Within PBE+D3(BJ), HfPtS₄ (C2/m, monoclinic) is found to have an electron effective mass m* of 0.38 m_e.

omeiite (OsAs₂) (Pnnm, orthorhombic) (+0.5% biaxial strain in the (010) plane) was studied in DFT (PBEsol) (remark: doubtful), where its electron effective mass m* equals 0.31 m_e.

Ba₄Y₂ScInSe₁₀ (Cm, monoclinic) was studied in DFT-LDA, where its electron effective mass m* equals 0.43 m_e.

PtGeO₂ (P4mm, tetragonal) was studied in r²SCAN+rVV10 (remark: doubtful), where its electron effective mass m* equals 0.40 m_e.

Ca₂CdZnO₄ (Cm, monoclinic) was studied in DFT (PBE), where its electron effective mass m* equals 0.32 m_e.

CsAuF₂ (R-3m, rhombohedral) (on the lattice of CsAgF2) was studied in DFT (PBE), where its electron effective mass m* equals 0.55 m_e.

LuTaO₄ (Cmmm, orthorhombic) was studied in WC (remark: doubtful), where its electron effective mass m* equals 0.87 m_e.

Within DFT (PBE), LiO (P-62m) is found to have an electron effective mass m* of 0.80 m_e.

Within r²SCAN+D3(BJ), ordered InSe₀.₅S₀.₅ (P-6m2, hexagonal) is found to have an electron effective mass m* of 0.13 m_e.

Within DFT-LDA, ordered InSe₀.₇₅S₀.₂₅ (Cm, monoclinic) is found to have an electron effective mass m* of 0.07 m_e.

Within rev-vdW-DF2, MgGeO2 (P4/nmm) is found to have an electron effective mass m* of 0.44 m_e.

Within DFT (PBE), InGa2AlAs4 (Cm) (-0.75% uniaxial strain along [001]) is found to have an electron effective mass m* of 0.05 m_e.

Within DFT-LDA, Na₃PS₂Se₂ (Fmm2, orthorhombic) is found to have an electron effective mass m* of 0.55 m_e.

Within DFT-LDA, a two-dimensional (2D) nanosheet of AsCl₃ is found to have an electron effective mass m* of 0.62 m_e.

tetragonal WO₃ (P4/ncc, tetragonal) (-3% uniaxial strain along [110]) was studied in DFT (PBEsol) (remark: doubtful), where its electron effective mass m* equals 0.30 m_e. Experiment gives unstrained WO3 (P21/c) an electron mass of 0.9 m_e (298 K, approximate value).

Li₂CoTiO₄ (P-1, triclinic) was studied in DFT (r2SCAN) (remark: doubtful), where its electron effective mass m* equals 3.40 m_e.

Within TPSS, rock-salt MgO (at 6 GPa) is found to have an electron effective mass m* of 0.37 m_e.

Within PBE+D4, Al₃PAs₂ (Imm2, orthorhombic) (remark: doubtful) is found to have an electron effective mass m* of 0.32 m_e.

CrVO₄-III (+2.4% biaxial strain in the (010) plane, other dimensions held) was studied in DFT (PBEsol) (remark: not the ground state; doubtful), where its electron effective mass m* equals 0.99 m_e.

Within DFT-LDA, a sheet of MoTe2 (+1.6% uniaxial strain in its plane, at right angles to a shortest lattice vector) is found to have an electron effective mass m* of 0.53 m_e.

WMoO6 (Amm2) was studied in DFT (r2SCAN), where its electron effective mass m* equals 0.47 m_e.

GeSi₅ (P2/m, monoclinic) (on the lattice of SnSi5) was studied in DFT (PBE), where its electron effective mass m* equals 0.28 m_e.

CsTlCl₃ (Fm-3m, cubic) (-3% biaxial strain in the (001) plane) was studied in DFT (PBEsol), where its electron effective mass m* equals 0.21 m_e.

A two-dimensional (2D) nanosheet of Hf₂TeSeS₂ (+0.5% biaxial strain in its plane) was studied in DFT-LDA, where its electron effective mass m* equals 0.39 m_e.